## BaTiO3 (Amm2), Sr substituting for Ba, 1 in 6
DFT-PBEsol results
calculated largest gap near E$_{F}$: 2.050 eV
calculated electronic gap between occupied and empty levels: 2.050 eV
experimental value: BaTiO3 (P4mm): band gap 3.3 eV (n-type)

## Sn$_{2}$Au$_{7}$Cs$_{4}$ (R$\bar{3}$m, rhombohedral)
LAK results
N(E) within ~0.4 eV of E$_{F}$: 0.242 states/eV per atom

## VPtSi (F-43m)
SCAN results
N(E) within ~0.2 eV of E$_{F}$: 0.544 states/eV per atom
avg. Fermi velocity v$_{F}$: 2.278 10⁵ m/s
spin polarization P close to the Fermi level: 100 %
maximum site-projected spin moment: 1.028 μB

## W2Re (Fmmm), (001) surface, 19.8 Å film
revPBE results
DOS at the Fermi level: 0.833 states/eV per atom

## ZrSSe (P$\bar{3}$m1, trigonal), 2D sheet, 3-layer-thick film
rSCAN results
remark: doubtful
IP: 6.17 eV

## PbSi3 (R3m)
DFT-PBEsol results
N(E) within ~0.4 eV of E$_{F}$: 0.145 states/eV per atom

## NaK$_{2}$Cl$_{3}$ (P$\bar{3}$m1, trigonal)
PET-MAD-S 1.6+D3(BJ) (machine-learned potential) results
average volume per atom: 27.0 A^3/atom

## MoSSe (Pm, monoclinic), 2D sheet, 2-layer-thick film
DFT (LDA) results
remark: doubtful
IP: 5.31 eV

## Hf2ZrCN2 (P-3m1), neutral O interstitial, 24-atom cell, from the pure elements
SevenNet-0 (machine-learned potential) results
energy of formation: -0.73 eV

## silver perrhenate (I4$_{1}$/a, tetragonal), neutral missing Ag atom, 48-atom supercell
DFT-PBEsol results
total spin moment per cell: 1.002 μB
maximum site-projected spin moment: 0.108 μB

## titanium dioxide(10$\bar{1}$1) surface (P6$_{2}$22, hexagonal), thickness t = 3.9 Å
DFT-r2SCAN results
electron affinity: 4.72 eV
experimental value: TiO2 (phase not stated): electron affinity 4.2 eV (approximate, solar cell photoanode)

## Sn$_{2}$Au(111) surface (Fm$\bar{3}$m, cubic), thickness t = 11.6 Å
DFT-PBEsol results
N(E) within ~0.2 eV of E$_{F}$: 0.419 states/eV per atom

## Sn$_{2}$TiS$_{6}$ (C2/m, monoclinic), 2D sheet, 2-layer-thick film
r2SCAN+D3(BJ) results
calculated direct gap E$_{g}$,dir: 1.221 eV

## O'3-sodium nickel oxide(100) surface, thickness t = 7.5 Å
vdW-DF-cx results
vacuum work function: 5.61 eV

## AlAgAu(11$\bar{2}$0) surface (R3m, rhombohedral), thickness t = 4.4 Å
DFT-PBE results
remark: doubtful: it includes the strain energy of another functional's geometry
surface energy γ: 0.92 J m-2

## PtNiAl2 (I4/mmm), (100) surface, 6.2 Å film
DFT-PBEsol results
vacuum work function: 4.87 eV